r²SCAN+U run on Egyptian blue (calcium copper silicate) finished: valence band edge splitting ΔE_v between spin channels = 0.60 eV, conduction band edge splitting ΔE_c between spin channels = 1.79 eV
DFT-r2SCAN run on hexagonal ThMgZn [P6̄2m] finished: Fermi-level DOS projected onto Th 6d orbitals (per eV per Th atom) = 0.87, Fermi-level DOS projected onto Th 5f orbitals (per eV per Th atom) = 0.22, Fermi-level DOS projected onto Zn 3d orbitals (per eV per Zn atom) = 0.011